According to DFT-HSE06, a Ge dangling bond (backed by two Si and one Ge) with added OH near the interface of SiO2 on relaxed Si0.75Ge0.25(001) (0.9 Å into the Si0.75Ge0.25 from interface 1) (remark: one site in one model; shallow levels aren't counted; a lower structure may be missing) has a stable charge across the gap of Si0.75Ge0.25 of 0.00 e.